When Fe_Al in ScAl7N8 (Cm) (atomically ordered alloy, substitution at the 2a Wyckoff site, 4 neighbouring N atoms, average site–N distance 1.91 Å) is calculated with DFT-HSE06 (remark: less sure for a partly filled d or f shell; the host's gap may be too narrow; this method missed its lab check), the donor level (1+/0) above Ev is 0.57 eV, the donor level (1+/0) below Ec is 4.81 eV, the acceptor level (0/1−) above Ev is 3.19 eV and the acceptor level (0/1−) below Ec is 2.18 eV.

We ran rev-vdW-DF2//r²SCAN+rVV10 on the reaction Ge2H6(g) → GeH3* + GeH3* (dissociative adsorption) at the two atoms of one dimer (bare Si and bare Si) on Si(001)-2×1 with H background coverage around the reaction site and one C surface atom at the nearest like site not bonded to that site (2.36 nm² surface cell) (remark: r2SCAN+rVV10 missed its lab check on barriers; a lower path may exist) and found that its activation barrier relative to the adsorbed state is 0.45 eV, its transition state energy with respect to the isolated reactants is 0.00 eV and its overall kinetic barrier (largest cumulative energy climb between any state and a later one) is 0.45 eV.

When HfCl4 adsorbed on a full inhibitor layer of trimethoxy(propyl)silane (bound by Si(nPr)(OMe)3 + H* → SiC5H13O2* + CH4O; 2.5 per nm²), less one molecule per cell, on amorphous HfO2 film surface with an areal OH density of 6.7/nm² (1.19 nm² supercell) is calculated with HSE06-D3(BJ)//r²SCAN+rVV10 (remark: not checked against measurements; includes a rearrangement of the surface; one patch of a glass that a learned potential made), the energy change on adsorption of the intact molecule (negative if bound) is -1.97 eV.

We ran PBEsol + Boltzmann transport with a constant mean free path on KGa (Pnma) (r2SCAN-optimized geometry with lattice parameters b < c < a) (remark: the same calculation in r2SCAN missed its lab check; the mean Hall coefficient's sign depends on the scattering that is assumed; may not be converged; so anisotropic that a polycrystal's value can lie far from the mean) and found that its Hall carrier concentration nH at 295 K (from the magnitude of the mean RH) is 0.117 ×10²² cm⁻³.

We ran ωB97X-D3(BJ) on gaseous SiH2F⁻ (singlet, anion of: fluorosilyl radical) and found that its Si(center)–H(ligand) distance is 1.551 Å, its distance between Si and F is 1.704 Å, its F-Si-H bond angle is 98 degrees and its H-Si-H bond angle is 93 degrees.

When O2 on fluorinated anatase-phase TiO2(101) with terminal and bridging F densities of 5.2 and 5.2 nm⁻² (associative (non-dissociative) adsorption at 0.86 nm⁻²) is calculated with rev-vdW-DF2//r²SCAN+rVV10 (remark: not checked against measurements), the adsorption energy, defined as E(adsorbate/surface) − E(surface) − E(free adsorbate) is -0.09 eV.

We ran r²SCAN with semicore states on the 24 Ga atoms in low-density amorphous InGaZnO4 (4.75 g/cm³) (undefected host, quenched structure no. 1) (remark: such values missed their lab check; a learned potential made the glass) and found that its avg. ⁷¹Ga QCC magnitude (C_Q, all sites) is 18.8 MHz and its magnitude of the ⁷¹Ga quadrupole coupling constant C_Q averaged over the 22 atoms with 4 O nearest neighbors is 19.4 MHz.

When a suspended (111)-oriented film, 3.92 nm in thickness, of Cu (copper) (Fm-3m) (19-layer slab at 300 K, current in the [1-21] direction) is calculated with PBEsol on rescaled r²SCAN geometries (remark: not checked against measurements), the Sharvin conductance per width GSh/W at a Fermi-level offset of -0.2 eV is 54.2 G₀/nm, the Sharvin conductance per width GSh/W at a Fermi-level offset of -0.1 eV is 54.6 G₀/nm, the Sharvin conductance per width GSh/W at a Fermi-level offset of +0.1 eV is 55.2 G₀/nm and the Sharvin conductance per width GSh/W at a Fermi-level offset of +0.2 eV is 55.3 G₀/nm.